We ran HSE06 on r2SCAN geometries on an O atom (bonded to 1 In and 2 Ga at 1.84 to 2.23 Å) in a-InGaZnO (In:Ga:Zn = 3:2:1) (quenched sample no. 4, free of defects) (remark: such values missed their lab check; a learned potential made the glass) and found that its nuclear quadrupole coupling constant C_Q of ¹⁷O is 4.29 MHz.
When F hopping between interstitial positions in Zr [P6_3/mmc, No. 194] (at the top of the highest barrier on the 3D diffusion pathway, 4 Zr neighboring F) is calculated with DFT-r2SCAN, the d_min(F-Zr) is 2.12 Å, the F offset from the nearest ideal Zr position is 1.83 Å and the jump length λ of the fluorine atom is 2.05 Å.
When an O atom (bonded to 3 In and 1 Ga; 3.02 Å from the defect) at an O vacancy holding one H (charge -1; as H on metal; the missing O was bonded to 3 In and 1 Ga; nearest metals In at 2.1 Å, In at 2.2 Å, Ga at 2.5 Å, In at 2.7 Å and In at 3.6 Å) in amorphous oxide of In and Ga in the atomic ratio 3:1 is calculated with DFT-r2SCAN (remark: not checked against measurements; a learned potential made the glass; it may ionize in a larger cell; metals trap two of the electrons, and in HSE06 such forms are almost never as stable as charge +1; without the cell's charged background, about 0.2 eV higher per unit of positive charge; with the core hole its sign may differ), the O 1s binding energy shift in the initial-state approximation, relative to the O mean in the pristine film is 0.48 eV and the defect-induced initial-state shift in the O 1s binding energy of the same atom is -0.09 eV.
We ran r2SCAN on HSE06 geometries on the Be–Ca complex (Be_Al–Ca_Al) in wurtzite AlN (charge -1, spin 1/2, about C1 symmetry, nucleus: N with 4 Al at 1.86 to 1.90 Å, 2.82 Å from the atom with the most spin) (remark: in a test radical the isotropic part was over 25% off the all-electron value) and found that its isotropic ¹⁴N hfcc is 2.75 MHz and its axial part b of the ¹⁴N hyperfine interaction (A∥ = a_iso + 2b) is 1.94 MHz.